Computed values

Calculations on neutral C in an interstitial position (C_i) in Al2Fe3Ti in P4/mmm (24-atom cell, from the pure elements) with r2SCAN meta-GGA (remark: doubtful: it includes the strain energy of another functional's geometry) yield an E_form of 1.75 eV.

With r2SCAN meta-GGA, we obtain for a (10-10) film of TaCrGe (about 12 Å thick (on the ordered crystal's own axes)) a net magnetization of 0.31 μB/atom.

With GW (G₀W₀@r2SCAN), we obtain for OsPbBaO6 in P312 a calculated maximum bandgap in the neighbourhood of the Fermi energy of 1.211 eV and a calculated energy separation between the highest filled and lowest empty states of 1.211 eV.

Calculations on AuIrTi4 in P4/mmm with HSEsol yield a density of states within about 0.4 eV of the Fermi energy of 0.337 states/eV per atom.

Calculations on AgFrS in Cmcm with mTASK yield a hole effective mass (harmonic mean over directions) of 1.372 m_0.

Calculations on the full-Heusler SnPd2Y (110) surface (4.7 Å film) with HSE06 hybrid DFT yield a vacuum work function of 3.22 eV.

Calculations on the NiSrO3 (10-10) surface in P6_3mc (18.5 Å film) with r2SCAN meta-GGA yield a calculated band gap of 1.64 eV.

With TASK, we obtain for the IrTaSi (001) surface in Pnma (7.3 Å film) a calculated band gap of 0.00 eV.

Calculations on InCuTiMg in P4mm with PET-OMat-S (machine-learned potential) (remark: without LO-TO splitting) yield a highest phonon wavenumber at q = 0 (without LO–TO splitting) of 237 cm-1.

With DFT (PBEsol), we obtain for Bi substituting for Si in Ti2SiN in P63/mmc (1 in 8) a ΔE_sub of 2.29 eV.

With mBEEF, we obtain for the FeCaO3 (100) surface in Pnma (10.5 Å film) a calculated band gap of 0.00 eV.

Calculations on a W substitutional on Zr (W_Zr) (next to 6 C) in In2Zr8C3N3 in P-3m1 (1 in 24) with HSE06 hybrid DFT yield a density of states within about 0.4 eV of the Fermi energy of 0.236 states/eV per atom.

With DFT (PBEsol), we obtain for Al3Ga2O8 in C2/m an atomic volume of 9.8 Å³/atom.

With r2SCAN+rVV10, we obtain for a Sb substitutional on Ge (Sb_Ge) in GeClBr in Pmn2_1 (1 in 8) a ΔE_sub of 1.13 eV.

Calculations on a (100) film of TiEuO3Cl (about 9 Å thick, with Se for the outermost O) with HSE06 hybrid DFT yield a calculated band gap of 0.73 eV.

Calculations on Ni3Zr2HfMg3 in Amm2 with AM05 yield a density of states within about 0.4 eV of the Fermi energy of 0.867 states/eV per atom.